[ωB97X-D3(BJ)] encounter complex in the gas-phase protolytic reaction of Hf(OH)2F2 with H2O yielding Hf(OH)3F and HF, singlet spin state: r_Hf–F (bond cleaved in the reaction) = 1.95 Å, Mayer bond order of the Hf–F bond broken in the reaction = 0.89, r_H–O (bond cleaved in the reaction) = 0.97 Å, Mayer bond order of the H–O bond broken in the reaction = 0.96, separation of the hafnium and oxygen atoms between which the reaction forms a bond = 2.38 Å, hafnium-oxygen bond order from Mayer analysis for the bond that the reaction forms = 0.31
[ωB97X-D3(BJ)] the reactant complex of the gas-phase protolysis HfF4 + CH3CH2OH → Hf(CH3CH2O)F3 + HF, singlet: r_Hf–F (bond cleaved in the reaction) = 1.94 Å, Mayer bond order of the Hf–F bond broken in the reaction = 0.89, r_H–O (bond cleaved in the reaction) = 0.97 Å, Mayer bond order of the H–O bond broken in the reaction = 0.95, separation of the hafnium and oxygen atoms between which the reaction forms a bond = 2.31 Å, hafnium-oxygen bond order from Mayer analysis for the bond that the reaction forms = 0.30